DFT results

At the RPBE on r2SCAN geometries level, K on Ti's site in TiSi2 in Cmcm (rich limits set by the pure elements or spontaneous vacancies, ignoring other compounds) (remark: not checked against measurements) shows a defect formation energy of dissolved K, Ti-rich chemical potentials, bulk K reference of 5.91 eV and a defect formation energy of dissolved K, Si-rich chemical potentials, bulk K reference of 4.53 eV.

At the RPBE//rev-vdW-DF2 level, the reaction 3/4 Pt(s) + H2O2(g) → 1/4 Pt3O4(s) + H2O(g) (remark: not checked against measurements) shows an electronic contribution to the reaction energy of -1.64 eV, a free energy of reaction, ΔG$_{r}$, at 200 °C and a partial pressure of 1 bar for each gas of -1.53 eV, a free energy of reaction, ΔG$_{r}$, at 300 °C and a partial pressure of 1 bar for each gas of -1.51 eV and a free energy of reaction, ΔG$_{r}$, at 400 °C and a partial pressure of 1 bar for each gas of -1.48 eV.

At the ωB97M-V//r2SCAN+rVV10 level, the reaction Al(OH)* + 2 F* → AlF2(OH)(g) at the added Al atom (originally bonded to 5 F) on α-AlF$_{3}$(01$\bar{1}$2) + 1 AlF$_{3}$ (surface area of 1.92 nm² per cell) (remark: not checked against measurements) shows a ΔE$_{des}$ of the etch product of 3.71 eV.

At the r2SCAN+rVV10 level, the reaction OH* + H2O2 → OOH* + H2O (surface group's replacement) on hydroxylated hexagonal La$_{2}$O$_{3}$(0001) at a coverage of 10.0 OH per nm² (A = 1.20 nm² per surface cell) shows a Bader net atomic charge on the reacting H atom, transition state of 0.62 e.

According to DFT-r2SCAN, H_i defect in amorphous Sn-Zn oxide, cation ratio Sn:Zn = 1:1 (S1 (155-atom structural model)) (remark: a learned potential made the glass; not checked against measurements) has an average site energy over all O sites, referenced to the lowest-energy configuration found, q = +1 of 0.94 eV and a standard deviation of the energy over all O sites, charge +1 of 0.41 eV.

At the r2SCAN with half a core hole level, an O atom (of a hydroxyl; neighbours Ga at 1.90 Å (which has 4 O), Zn at 2.08 Å (4 O), Zn at 2.26 Å (5 O); H at 1.012 Å; 1.01 Å from the defect) at interstitial H (charge +1; as a hydroxyl; nearest metals Ga at 2.4 Å, Zn at 2.4 Å, Zn at 2.5 Å, Ga at 2.6 Å and Zn at 2.7 Å) in a-Ga-Zn-O (cation ratio Ga:Zn = 1:5) (1 eV broadening applied, energy calibrant: measured ZnO peak) (remark: not checked against measurements; a learned potential made the glass) shows a X-ray absorption cross-section σ at O K-edge peak 1 of 3 of 1.26 Mb, an oxygen K-edge photoabsorption cross section at peak 2 of 3 of 1.26 Mb and an O K-edge XANES peak cross-section (peak 3 of 3) of 0.54 Mb.

According to RPBE, a single Co adatom on the Cu(111) surface whose outermost layer is one-quarter Ti (remark: not checked against measurements; the search for paths was incomplete; the adatom is metastable, as it's lower once it enters or rearranges the surface; the program warned about an electronic state; functionals disagree on its spin; the added element's arrangement is assumed) has an adatom–substrate atom exchange barrier of 0.670 eV.

At the r2SCAN on HSE06 geometries level, Sn-site Co (CoSn) in rutile O$_{2}$Sn (charge +1, spin 1, about C2v symmetry, nucleus: Sn with 6 O at 2.04 to 2.13 Å, 3.58 Å from the atom with the most spin, mean of 2 alike) (remark: the ground state is unsure) shows a local spin population from Voronoi analysis of -0.001 electrons.

According to PBEsol on r2SCAN geometries, vacancy-assisted Au migration in NiSi$_{2}$ in No. 225 (Si-site species + V_Si pair, chemical-potential range cut off by elemental precipitation or spontaneous vacancies, stability against other compounds not imposed) (remark: the same calculation in r2SCAN missed its lab check; diffusion in real samples may be far faster) has an activation energy of diffusion with equilibrium vacancies, Ni-rich of 1.61 eV and an activation energy of diffusion with equilibrium vacancies, Si-rich of 2.29 eV.

According to DFT-r2SCAN, a complex of O-site N and Zr-site Ca (NO–CaZr) in monoclinic O$_{2}$Zr in No. 14 (charge +3, on the O site with 3 Zr at 2.05 to 2.16 Å, atom: O with 1 N at 1.26 Å, 1 Ca at 2.30 Å and 1 Zr at 2.31 Å, 1.3 Å from the defect) has a ground-state Bader charge of O of -0.70 e.

At the DFT-r2SCAN level, substitutional Mo (MoC) in diamond (C) (in the q = +2 charge state) (remark: such values missed their lab check; one k-point can split like atoms by about 0.3 eV) shows a ΔE$_{B}$(C 1s) relative to the perfect crystal (initial state, mean of 3 atoms 1.8 Å from the defect centre) of 1.64 eV, an initial-state chemical shift of the carbon 1s binding energy for one atom 2.1 Å from the centre of the defect, referenced to the perfect lattice of 0.86 eV, a ΔE$_{B}$(C 1s) relative to the perfect crystal (initial state, mean of 3 atoms 2.2 Å from the defect centre) of 2.73 eV, a ΔE$_{B}$(C 1s) relative to the perfect crystal (initial state, mean of 3 atoms 2.5 Å from the defect centre) of 2.33 eV, a ΔE$_{B}$(C 1s) relative to the perfect crystal (initial state, mean of 5 atoms 2.7 Å from the defect centre) of 1.71 eV and a ΔE$_{B}$(C 1s) relative to the perfect crystal (initial state, mean of 2 atoms 3.6 Å from the defect centre) of 1.78 eV.

According to r2SCAN+rVV10, Si(111)-(2×2) with adatoms and rest atoms, originally bare, with an adsorbed HF density of 7.8 nm⁻² (surface area of 1.53 nm² per cell) (remark: a rebuilt layer, which a real surface needn't reach) has a mean net atomic charge (Bader) of added H with 1 Si neighbours of -0.65 e and a ⟨d(H–Si)⟩ for added H bonded to 1 Si of 1.488 Å.

At the harmonic transition-state theory on rev-vdW-DF2 level, the reaction MoCl4* + SiH3* → MoCl3* + SiH3Cl* on Si-terminated Mo5Si3(110) (remark: this method missed its lab check on barriers; a bond is so stretched that an adsorbate may be little more than its pieces; the barrier may be far too high, as the path may not begin at the reactant's lowest pose; the path may not begin at the reactant's pose) shows a common logarithm of the rate constant of the forward reaction in s⁻¹ per site, at 200 °C and unit coverages of -1.2, a common logarithm of the rate constant of the forward reaction in s⁻¹ per site, at 300 °C and unit coverages of 1.3 and a common logarithm of the rate constant of the forward reaction in s⁻¹ per site, at 400 °C and unit coverages of 3.1.

At the r2SCAN+rVV10 level, the band of the bend of CH bonded to two C and Ru (mixed with the C-C stretch of CH bonded to two C and Ru; the 4th highest in wavenumber of 6 such; 2 modes per cell) at the reacting site after the step RuCp2 → Ru(C5H5)* + C5H5* on clean W(110) surface (in-plane cell area of 1.1 nm²) (remark: not checked against measurements; the product may have lower forms) shows a surface-normal component of the infrared intensity per cell of 0.1 km/mol.

At the PBEsol on r2SCAN geometries level, Si-site Os (OsSi) in NiSi in No. 62 (chemical potentials bounded by the elemental phases or spontaneous vacancy formation, competing compounds not considered) (remark: not checked against measurements) shows a defect formation energy of dissolved Os, Ni-rich chemical potentials, bulk Os reference of 2.14 eV and a defect formation energy of dissolved Os, Si-rich chemical potentials, bulk Os reference of 3.32 eV.

According to r2SCAN with HSE06 band edges, interstitial Pt in HfSiO4 in I41/amd (remark: a further charge may be stable; a lower state may be missing) has a most positive thermodynamically stable charge state of 4 e and a minimum stable charge q$_{min}$ of -4 e.

At the DFT-r2SCAN level, Ga:CdS in the wurtzite (P6₃mc) structure at [Ga] = 5.5×10²⁰ cm⁻³, i.e. 2.78% of the Cd sites (without spin-orbit coupling, r2SCAN+rVV10 cell size and shape kept as before doping, periodically spaced neutral dopants) (remark: not checked against measurements) shows a rigid-band Fermi level above the CBM of the pristine host at the same electron density of 0.946 eV and a D(E$_{F}$) for rigid bands of the pure host at matched electron density of 1.3e+21 per eV per cm³.

According to DFT-r2SCAN, Te diffusion along the coincidence-site-lattice interface between Rh(111) and Al-terminated α-Al$_{2}$O$_{3}$(0001) (periodic interface cell with 3:1 surface cells, 30° between the lattices, Al$_{2}$O$_{3}$ strain -2.2% × -2.2%) (remark: this method missed its lab check; an idealized interface; the cell's two interfaces act on each other across the thin layer) has a Q along [$\bar{1}$01] (formation + migration) of 1.95 eV, a Q along [1$\bar{2}$1] (formation + migration) of 1.95 eV, a change in diffusion activation energy from bulk to boundary (direction of lowest activation energy) of -1.18 eV and a ΔQ + E$_{seg}$ for the direction of lowest activation energy, with ΔQ = Q$_{gb}$ − Q$_{bulk}$ of -2.00 eV.

According to r2SCAN on r2SCAN+rVV10 geometries, intact adsorbed TiI4 on clean Ru(0001) surface (areal coverage of 0.99 per square nanometer) (remark: partly dissociated, with a bond stretched by over 18%; at best metastable, as a reacted form is lower) has a work function of the adsorbate-covered surface of 4.23 eV.

At the r2SCAN on r2SCAN+rVV10 geometries level, the reaction Ca-O + HF → Ca-F + H-O of one molecule with one Ca-O bond in amorphous CaMgSi2O6 (at one 2.43 Å bond picked as typical, with the attacked Ca bonded to 7 O, and the leaving O to 1 Si and 3 Ca at angles of 105°, 110° and 117° to the bond) (remark: barely checked against measurements; a learned potential made the glass; other bonds change too; probably about 0.2 eV too low, to judge by coupled cluster on molecules; the search is unsure in glasses with a metal) shows a TS energy (relative to the isolated molecule and bare glass) of 0.25 eV and an E$_{TS}$ − E(lowest state of the molecule beside the bond) of 0.81 eV.

At the DFT-r2SCAN level, a Zn atom (bonded to 4 O; 3.93 Å from the defect) at an O vacancy with one H 2.5 Å away (charge -1; as H on metal; the missing O was bonded to 4 In; the metals nearest to the vacant site are In at 1.6 Å, In at 1.9 Å, In at 2.4 Å, In at 2.6 Å and Zn at 3.6 Å) in a-In-Zn-O (cation ratio In:Zn = 2:1) (remark: such values missed their lab check; a learned potential made the glass; it may ionize in a larger cell; metals trap two of the electrons, and in HSE06 such forms are almost never as stable as charge +1) shows a QCC C_Q for Zn-67 of -13.5 MHz and an EFG asymmetry parameter η of 0.78.

According to PBEsol on HSE06 geometries, Ca on Ga's site next to interstitial Li in wurtzite GaN in P63mc (charge +1, spin 1/2, about Cs symmetry, nucleus: Ga with 4 N at 1.93 to 1.95 Å, 3.27 Å from the atom with the most spin) (remark: the isotropic part lacks core polarization) has a ⁶⁹Ga isotropic hyperfine coupling of -14.8 MHz and a dipolar hyperfine coupling T(⁶⁹Ga) (A∥ = A$_{iso}$ + 2T) of 0.54 MHz.

According to DFT-HSE06, Zn substituting for Hf near the a-HfO$_{2}$/a-InGa$_{3}$Zn$_{2}$O$_{8}$ interface (at a depth of 2.5 Å in amorphous HfO$_{2}$ from interface 2, 6-fold coordinated by O) (remark: one site in one model) has a net spin magnetic moment in charge state 0 of 0.00 Bohr magnetons, a nearest-neighbour distance of the Zn atom (Zn–O), q = 0 of 1.939 Å and an IAO atomic charge of Zn for the defect in charge state 0 of 1.53 e.

According to HSE06-D3(BJ)//r2SCAN+rVV10, the etch reaction MgO(s) + 2 CH3SH(g) → Mg(SCH3)2(g) + H2O(g) of bulk MgO in Fm-3m (remark: only r2SCAN+rVV10 has a lab check's verdict) has an energy of the overall reaction per atom removed of 3.37 eV.

At the HSE06 on r2SCAN geometries (VASP) level, oxygen on an arsenic site at a coherent twin boundary (CTB) on (111) in AsGa in No. 216 (rotational twin, q = +1, referenced to the corresponding bulk site on the polar fault's low-energy side) (remark: not checked against measurements; uncertain by about 0.005 eV from the potential step across the fault) shows a site energy at 1.2 Å from the fault center toward the cation face (hexagonal stacking) of -0.056 eV and a relative energy of the site in a cubic-stacked layer 2.1 Å from the fault centre towards the anion-terminated face of 0.011 eV.

According to DFT-HSE06, a complex of an interstitial Cu atom and Si-site Zr (Cu$_{i}$–Zr$_{Si}$) in α-quartz O$_{2}$Si (charge 0, spin 1/2, about C1 symmetry, nucleus: Zr with 4 O at 1.93 to 2.00 Å and 1 Cu at 2.61 Å, part of the defect, 2.61 Å from the atom with the most spin) (remark: hardly checked against measurements for such a metal; this charge is never the stable one; the isotropic part is numerically unsure by about 3 MHz; the isotropic part lacks core polarization) has a ⁹¹Zr principal hyperfine coupling constant of smallest magnitude of -153 MHz, an intermediate-magnitude principal value of the ⁹¹Zr hyperfine tensor of -160 MHz and an A(⁹¹Zr) principal value (largest in magnitude) of -191 MHz.

At the HSE06 ΔSCF on r2SCAN+rVV10 geometries level, a C atom (in CH3; bonded to 3 H, and to O of the surface) of reacted GaMe3 (split into C2H6Ga (on O) and CH3O (with O from the slab, with no bond to the surface)) on clean (111)-oriented Cu$_{2}$O surface (areal coverage of 0.81 per square nanometer) (remark: not checked against measurements; another termination may be more stable; the surface is metastable, as it has a lower form; includes a rearrangement of the slab; other products may be lower; less sure, as electrons probably drifted into a level that the hole pulls down) shows a C 1s binding energy shift with respect to C bound to 3 H and one Ga in gaseous trimethylgallium of 1.55 eV.

According to rev-vdW-DF2, an ordered monolayer of the alkyne C12H5F17 (R-C≡CH → RCC* + ½ H2, R = 1H,1H,2H,2H-perfluorodecyl) on bare Ir(111) surface (remark: not checked against measurements; a thicker slab probably binds a little more strongly; a small difference, which magnifies errors) has a differential reaction energy per molecule from 2.24 to 2.62 molecules/nm² (negative = favorable) of -3.1 eV and a differential reaction energy per molecule from 2.62 to 3.14 molecules/nm² (negative = favorable) of -2.3 eV.

According to harmonic transition-state theory on RPBE//rev-vdW-DF2, the reaction AlH2(iPr-amd)* → AlH2* + iPr-amd* on Al-terminated NiAl(100) (iPr-amd: N,N'-diisopropylacetamidinate) (remark: the barrier may be far too high, as the path may not begin at the reactant's lowest pose) has a log10(k$_{1}$/s⁻¹), forward step, T = 200 °C of 9.9, a log10(k$_{1}$/s⁻¹), forward step, T = 300 °C of 10.6, a log10(k$_{1}$/s⁻¹), forward step, T = 400 °C of 11.1, a log₁₀(k_−1/s⁻¹), reverse step, per site with θ = 1 for each reacting adsorbate, T = 300 °C of 1.6 and a log10 of the reactive sticking coefficient at 300 °C of -3.2.

At the DFT-r2SCAN level, a regular Si-Si bond near the SiO$_{2}$/strained-Si$_{0.5}$Ge$_{0.5}$(001) interface (lattice-matched in plane to Si) (1.5 Å into the Si0.5Ge0.5 from interface 1, at a site bonded to 1 Ge + 1 O + 2 Si) (remark: one site in one model; one charge is only metastable; the same calculation in HSE06 missed its lab check) shows an E(+2/0) − E$_{V}$, with E$_{V}$ of Si$_{0.5}$Ge$_{0.5}$ of -1.27 eV and an E(0/-1) − E$_{V}$, with E$_{V}$ of Si$_{0.5}$Ge$_{0.5}$ of 0.53 eV.

According to RPBE + transition-state theory with a kT/h prefactor, a Si dangling bond (backed by three Si, a centre of the Pb family) near the interface of SiO$_{2}$ on (110) silicon (0.9 Å into the Si from interface 1, total charge 0, reaction: Si• + H2S → Si-SH + H) (remark: one path at one site in one model; the bonds that change differ from those named; the released atom ends up bonded, not free; the products have a lower arrangement; not checked against measurements) has a log10 of the ZPE-corrected reverse rate constant in s⁻¹ at 125 °C of 8.8 and a log10 of the ZPE-corrected reverse rate constant in s⁻¹ at 400 °C of 10.7.

According to PW6B95-D3(BJ)//ωB97X-D3(BJ), the pre-reaction complex for the gas-phase abstraction reaction Ti(CH$_{3}$)Cl$_{3}$ + OH → Ti(CH$_{2}$)Cl$_{3}$ + H$_{2}$O (2S+1 = 2) (remark: not checked against measurements) has a relative enthalpy ΔH at 298 K (isolated reactants taken as zero) of -95.8 kJ/mol.